AuInO3 (space group C2/c) / PBE / density: 8.370 g/cm³ / mean distance to the nearest neighbour: 2.049 Å / lattice constant a: 4.104 Å / lattice constant b: 10.92 Å / lattice constant c: 6.679 Å / β of the conventional cell: 107.5 °
K2TaNbO6 (space group P4/mmm), -1.2% uniaxial strain along [001] / PBE (remark: without LO-TO splitting) / top optical phonon: 833 cm-1
Mg3FeSi2O8 (space group Pmc21), -1% biaxial strain in the (001) plane / r2SCAN / longest distance from Mg to its first shell of neighbours: 2.189 Å / strain normal to the (001) plane: 0.871 %
W2MoN3 (space group Amm2) / MACE-MPA-0 (machine-learned potential) / bulk modulus: 455 GPa
Zr4Co7Ge6 (space group Im-3m) / PBEsol / density: 8.528 g/cm³ / mean distance to the nearest neighbour: 2.493 Å / lattice constant a: 7.788 Å / mean distance from the Zr site to its 12 nearest neighbours: 2.779 Å
MgFeSn2H6 (space group Amm2) / rev-vdW-DF2 / density: 4.735 g/cm³ / mean distance to the nearest neighbour: 1.693 Å / lattice constant a: 5.228 Å / lattice constant b: 3.237 Å / lattice constant c: 13.41 Å / mean distance from the Fe site to its 4 nearest neighbours: 1.649 Å
Fe3Ga3N4Cl4 (space group Imm2), +0.8% biaxial strain in the (001) plane / PBEsol / longest distance from N to its first shell of neighbours: 2.030 Å / strain normal to the (001) plane: -0.908 %
Pd2GeSi (space group Pmc21), +2% uniaxial strain along [001] / PBEsol / lattice constant a: 3.455 Å / lattice constant b: 6.157 Å / lattice constant c: 5.732 Å / density: 8.539 g/cm³ / mean distance to the nearest neighbour: 2.461 Å / shortest distance from Pd to its first shell of neighbours: 2.431 Å